We ran transition-state theory with Eckart tunneling on ωB97M-V//ωB97X-D3(BJ) on gas-phase ligand exchange between MoH(O)2Br and AlH3 to form MoH2(O)2 and AlH2Br (remark: not checked against measurements; in ωB97M-V at 300 °C it's limited by collisions, so only an upper bound; overstated, as the saddle lies below the reactants; the pair may be trapped as a complex) and found that its base-10 logarithm of the high-pressure-limit probability of reaction per collision at 100 °C is 0.0, its base-10 logarithm of the high-pressure-limit probability of reaction per collision at 200 °C is 0.0, its base-10 logarithm of the high-pressure-limit probability of reaction per collision at 300 °C is 0.0 and its base-10 logarithm of the high-pressure-limit probability of reaction per collision at 400 °C is 0.0.